B<sub>2</sub>Al<sub>3</sub>P<sub>5</sub> (R3m, no. 160)
functional: DFT (PBEsol)
m<sub>e</sub>*: 0.35 m₀

EuBa<sub>2</sub>Sb<sub>2</sub> (P-3m1, no. 164)
functional: hybrid DFT (HSE06)
mean atomic volume: 42.5 A^3/atom

Sr2AuHg3 (Imm2)
functional: MS-PBEl
density of electronic states g(E) within roughly 0.2 eV on either side of the Fermi level: 0.615 states/eV per atom

CuAg<sub>2</sub>PO<sub>4</sub> (P1, no. 1)
functional: LAK
remark: doubtful: it includes the strain energy of another functional's geometry
E<sub>form</sub>: -1.41 eV per atom